Simulation summary

Q: What does r2SCAN give for Fe3N4 (space group Fd-3m, No. 227) (remark: doubtful: it includes the strain energy of another functional's geometry)?
A: The heat of formation is 0.15 eV/atom.

Task: estimate the PBE result for InSc2Y3N6 (space group P3m1, No. 156).
Answer: heat of formation -1.41 eV/atom

Q: What does TPSS give for LiNbO3-type zinc metagermanate (space group R3c, No. 161)?
A: The heat of formation is -1.55 eV/atom.

Q: What does MACE-MPA-0 (machine-learned potential) give for AlInTi4P2 (space group P-6m2, No. 187)?
A: The heat of formation is -0.69 eV/atom.

Task: estimate the LAK result for Ga5AlAs6 (space group Pmm2) (remark: doubtful: it includes the strain energy of another functional's geometry).
Answer: heat of formation -0.49 eV/atom

Q: What does BLYP give for In2GaAlO6 (space group P-6m2) (remark: doubtful: it includes the strain energy of another functional's geometry)?
A: The heat of formation is -1.95 eV/atom.

Q: What does LAK give for Ta3NiC4 (space group Immm) (remark: doubtful: it includes the strain energy of another functional's geometry)?
A: The heat of formation is -0.08 eV/atom.

Task: estimate the PET-OMAD-S (machine-learned potential) result for NbW3Si8 (space group P2/m, No. 10).
Answer: heat of formation -0.48 eV/atom

Task: estimate the r2SCAN result for BaSrZr2O6 (space group P4/mmm) (remark: doubtful: it includes the strain energy of another functional's geometry).
Answer: heat of formation -3.61 eV/atom

Q: What does PET-OMat-S (machine-learned potential) give for AgLiCl2 (space group P3m1, No. 156)?
A: The heat of formation is -1.28 eV/atom.

Q: What does BLYP give for ZnMg2 (space group P-6m2, No. 187) (remark: doubtful: it includes the strain energy of another functional's geometry)?
A: The heat of formation is -0.04 eV/atom.

Q: What does PET-OMat-S (machine-learned potential) give for Mo4Ta2CN5 (space group P3m1, No. 156)?
A: The heat of formation is -0.54 eV/atom.